Simulation summary

Within PBEsol, MgLaSn (I4/mmm) is found to have an electronic DOS in a window of about ±0.2 eV centered on the Fermi energy of 0.536 states/eV per atom, a Voigt–Reuss–Hill shear modulus of 34.21 GPa, an aggregate Young's modulus Y (VRH) of 84.90 GPa, an elastic constant C11 of 98.07 GPa, an elastic constant C12 of 50.05 GPa and an elastic constant C13 of 20.96 GPa.
Within HSEsol, the (110) facet of ZrHf4C5 (No. 87) (15.5 Å thick) is found to have an electronic DOS in a window of about ±0.2 eV centered on the Fermi energy of 0.091 states/eV per atom.
Within TASK, the (10-10) facet of rhombohedral polonium (6.9 Å thick) is found to have an electronic DOS in a window of about ±0.2 eV centered on the Fermi energy of 0.387 states/eV per atom.
A (10-10) thin film of CuRh3Ti2 (thickness ≈ 7 Å, indexed as {211} in the underlying cubic cell, Mn substituted for the outermost Cu) was studied in HSE06, where its electronic DOS in a window of about ±0.2 eV centered on the Fermi energy equals 0.411 states/eV per atom, its spin polarisation near the Fermi level equals 8.45 % and its maximum site-projected spin moment equals 4.422 Bohr magnetons.
The (001) facet of NiRh4 (No. 71) (19.7 Å thick) was studied in HSE06, where its electronic DOS in a window of about ±0.2 eV centered on the Fermi energy equals 1.038 states/eV per atom.
Within HSE06, the (110) facet of CuAu2Ta (No. 99) (4.1 Å thick) is found to have an electronic DOS in a window of about ±0.2 eV centered on the Fermi energy of 0.606 states/eV per atom.
BiTi4N2S (No. 187) was studied in r2SCAN+SOC, where its electronic DOS in a window of about ±0.2 eV centered on the Fermi energy equals 0.501 states/eV per atom.
Within rMS-RPBEl, a 2D sheet of Sn2TaZrSe8 (No. 10) (2 layers thick) (remark: doubtful: the cells may differ in a second way, such as a distortion that only some of them made, so their differences needn't come from the stated change) is found to have an electronic DOS in a window of about ±0.2 eV centered on the Fermi energy of 0.154 states/eV per atom.
Within PBEsol, the (11-20) surface of SrAu6Ge (R-3m) (17.1 Å film) is found to have an electronic DOS in a window of about ±0.2 eV centered on the Fermi energy of 0.301 states/eV per atom.
Rh8V (No. 139) was studied in HSEsol, where its electronic DOS in a window of about ±0.2 eV centered on the Fermi energy equals 0.729 states/eV per atom.
Within HSE06, the (101) facet of AuZr4Ge (No. 124) (8.4 Å thick) is found to have an electronic DOS in a window of about ±0.2 eV centered on the Fermi energy of 0.648 states/eV per atom.
The (0001) facet of diindium selenide (No. 194) (16.9 Å thick) was studied in LDA, where its electronic DOS in a window of about ±0.2 eV centered on the Fermi energy equals 0.289 states/eV per atom.
The (110) surface of MgAg2Zn (Fm-3m) (6.8 Å film) was studied in vdW-DF3-opt2, where its electronic DOS in a window of about ±0.2 eV centered on the Fermi energy equals 0.408 states/eV per atom.
The (001) facet of PtNbSi (No. 62) (3.7 Å thick) was studied in LDA, where its electronic DOS in a window of about ±0.2 eV centered on the Fermi energy equals 0.763 states/eV per atom.
A (100) thin film of Sc3SiN (~9 Å thick, indexed on the ordered crystal's axes, outermost Sc replaced by Ga) was studied in PBEsol, where its electronic DOS in a window of about ±0.2 eV centered on the Fermi energy equals 0.541 states/eV per atom.
The (010) surface of RhNiCu2 (C2/m) (3.8 Å film) was studied in BLYP, where its electronic DOS in a window of about ±0.2 eV centered on the Fermi energy equals 1.145 states/eV per atom, its spin polarisation near the Fermi level equals -34.30 % and its maximum site-projected spin moment equals 0.763 Bohr magnetons.
The (110) facet of GaNiRhMn (No. 216) (8.3 Å thick) was studied in HSE06, where its electronic DOS in a window of about ±0.2 eV centered on the Fermi energy equals 0.289 states/eV per atom, its spin polarisation near the Fermi level equals 18.36 % and its maximum site-projected spin moment equals 4.365 Bohr magnetons.
Within HSE06, the (010) facet of CuPt2 (No. 63) (11.5 Å thick) is found to have an electronic DOS in a window of about ±0.2 eV centered on the Fermi energy of 0.644 states/eV per atom.
Within HSE06, the (100) facet of AlGa2Ru3 (No. 65) (8.4 Å thick) is found to have an electronic DOS in a window of about ±0.2 eV centered on the Fermi energy of 0.626 states/eV per atom.
Within r²SCAN, the (10-10) facet of InAg3Mg2 (No. 164) (8.1 Å thick) (remark: doubtful) is found to have an electronic DOS in a window of about ±0.2 eV centered on the Fermi energy of 0.287 states/eV per atom.
Within HSE06, the (100) surface of LaAu2ZnAl (I-4m2) (6.3 Å film) is found to have an electronic DOS in a window of about ±0.2 eV centered on the Fermi energy of 0.536 states/eV per atom.
The (10-10) facet of TaTi2C2N (No. 164) (10.6 Å thick) was studied in N12, where its electronic DOS in a window of about ±0.2 eV centered on the Fermi energy equals 0.397 states/eV per atom.
The (100) facet of RhLaNP (No. 129) (5.8 Å thick) was studied in PBEsol, where its electronic DOS in a window of about ±0.2 eV centered on the Fermi energy equals 0.501 states/eV per atom.
Within r²SCAN, Zn3Ni2Rh (No. 123) is found to have an electronic DOS in a window of about ±0.2 eV centered on the Fermi energy of 0.331 states/eV per atom.